Simulation summary

| compound | experiment | theory | remark | electron barrier [eV] | hole barrier [eV] |
|---|---|---|---|---|---|
| W on BeTe(001) | - | r2SCAN with HSE06 band edges | this method failed a lab check: a barrier's change between two contacts on one III–V crystal; this method failed a lab check: a barrier's change between two nitrides or other such compounds on Si or Ge | 2.29 | 0.122 |
| dinickel silicide (001)/cubic copper(I) iodide (100) interface, fit 2 | - | r2SCAN+rVV10 with HSE06 band edges | this method failed a lab check: a barrier's change between two metals on one substrate | 1.73 | 0.824 |
| graphite/single-layer gallium selenide | - | r2SCAN+rVV10 with HSE06 band edges | this method failed a lab check: a barrier's change between two contacts, against spectra | 1.21 | 1.78 |
| gold (100)/silver tetrafluoroaurate (101) interface | - | r2SCAN+rVV10 with HSE06 band edges | this method failed a lab check: a barrier's change between two metals on one substrate | 0.911 | 1.39 |
| titanium nitride (100)/rubidium fluoride (100) interface | - | r2SCAN+rVV10 with HSE06 band edges | this method failed a lab check: a barrier's change between two metals on one substrate | 1.17 | 6.57 |
| osmium (10-10)/magnesium oxide (100) interface | - | r2SCAN+rVV10 with HSE06 band edges | this method failed a lab check: a barrier's change between two metals on one substrate | 3.47 | 3.22 |
| 1T-TaS2/single-layer antimony telluride | - | r2SCAN+rVV10 with HSE06 band edges | this method failed a lab check: a barrier's change between two contacts, against spectra | 0.444 | 0.290 |
| zirconium monosulfide (001)/calcium sulfide (100) interface | - | r2SCAN+rVV10 with HSE06 band edges | this method failed a lab check: a barrier's change between two metals on one substrate | 1.20 | 2.20 |
| Im-3m W(110) on F-43m BeSe(110) | - | r2SCAN+rVV10 with HSE06 band edges | this method failed a lab check: a barrier's change between two metals on one substrate | 1.03 | 2.30 |
| silicon (100)–Er3Si5 interface | - | r2SCAN with HSE06 band edges | 4f levels left out | 0.174 | 0.945 |
| NdZn (110)/zinc fluoride (100) interface | - | r2SCAN+rVV10 with HSE06 band edges | this method failed a lab check: a barrier's change between two metals on one substrate; 4f levels left out | 0.426 | 5.73 |
| copper (110)/rhombohedral alumina (01-12) interface | Cu on Al2O3 (amorphous): Schottky barrier for electrons = 3.6 eV (ALD film on (100) Si, not crystallized, internal photoemission) | r2SCAN+rVV10 with HSE06 band edges | this method failed a lab check: a barrier's change between two metals on one substrate | 3.69 | 4.51 |
| aluminum (100)/hafnium silicate (101) interface, fit 3 | - | r2SCAN+rVV10 with HSE06 band edges | this method failed a lab check: a barrier's change between two metals on one substrate | 2.97 | 4.32 |
| zirconium dihydride (101)/gallium telluride (20-1) interface | - | r2SCAN+rVV10 with HSE06 band edges | this method failed a lab check: a barrier's change between two metals on one substrate | 0.414 | 1.24 |
| Fm-3m Au(111) on I-42d CuAlS2(101) | - | r2SCAN+rVV10 with HSE06 band edges | this method failed a lab check: a barrier's change between two metals on one substrate | 1.87 | 1.27 |
| C2/m Nb2Se(100) on I-42m Cu2CdSnTe4(101) | - | r2SCAN+rVV10 with HSE06 band edges | this method failed a lab check: a barrier's change between two metals on one substrate | 0.173 | 0.339 |
| InGaAs2 (110)–dinickel silicide interface | - | r2SCAN with HSE06 band edges | this method failed a lab check: a barrier's change between two contacts on one III–V crystal; this method failed a lab check: a barrier's change between two nitrides or other such compounds on Si or Ge | -0.0680 | 0.587 |
| I4/mmm HfH2(112) on P63mc AlN(10-10), fit 2 | - | r2SCAN+rVV10 with HSE06 band edges | this method failed a lab check: a barrier's change between two metals on one substrate | 1.83 | 3.81 |
| R-3m Bi(0001) on R-3c InF3(01-12) | - | r2SCAN+rVV10 with HSE06 band edges | this method failed a lab check: a barrier's change between two metals on one substrate | 0.416 | 6.02 |
| titanium nitride (100)/c-BN (110) interface | - | r2SCAN+rVV10 with HSE06 band edges | this method failed a lab check: a barrier's change between two metals on one substrate | 1.73 | 4.06 |
| TaRu (110)/hexagonal boron nitride (0001) interface | - | r2SCAN+rVV10 with HSE06 band edges | this method failed a lab check: a barrier's change between two metals on one substrate | 2.10 | 3.42 |
| Ru5Si3 (100)/aluminum nitride (10-10) interface | - | r2SCAN+rVV10 with HSE06 band edges | this method failed a lab check: a barrier's change between two metals on one substrate | 3.15 | 2.49 |
| platinum silicide (100)/aluminum nitride (0001)A interface, fit 2 | - | r2SCAN+rVV10 with HSE06 band edges | this method failed a lab check: a barrier's change between two metals on one substrate | 2.42 | 3.23 |
| LaRh (010)/magnesium oxide (100) interface | - | r2SCAN+rVV10 with HSE06 band edges | this method failed a lab check: a barrier's change between two metals on one substrate | 2.36 | 4.33 |
| nickel disilicide (111)/cubic zinc sulfide (111)A interface, fit 2 | - | r2SCAN+rVV10 with HSE06 band edges | this method failed a lab check: a barrier's change between two metals on one substrate | 1.72 | 1.69 |
| monolayer MoSi2N4 on Pt(111) | - | r2SCAN+rVV10 with HSE06 band edges | this method failed a lab check: a barrier's change between two contacts, against spectra | 1.41 | 0.963 |
| SiGe (110)–Ca5Si3 interface | - | r2SCAN with HSE06 band edges | - | 0.743 | 0.291 |
| antimony (01-12)/single-layer platinum diselenide | - | r2SCAN+rVV10 with HSE06 band edges | this method failed a lab check: a barrier's change between two contacts, against spectra | 0.626 | 1.12 |
| PtIn2 (111)/bismuth oxyselenide (101) interface | - | r2SCAN+rVV10 with HSE06 band edges | this method failed a lab check: a barrier's change between two metals on one substrate | -0.370 | 1.32 |
| Im-3m W(110) on P42/mnm MgF2(100) | - | r2SCAN+rVV10 with HSE06 band edges | this method failed a lab check: a barrier's change between two metals on one substrate | 2.80 | 6.83 |
| P4/mmm TiAl(110) on Pm-3m SrTiO3(100) | - | r2SCAN+rVV10 with HSE06 band edges | this method failed a lab check: a barrier's change between two metals on one substrate | 0.210 | 3.13 |
| bismuth (01-12)/tantalum pentoxide (100) interface | - | r2SCAN+rVV10 with HSE06 band edges | this method failed a lab check: a barrier's change between two metals on one substrate | 0.305 | 4.38 |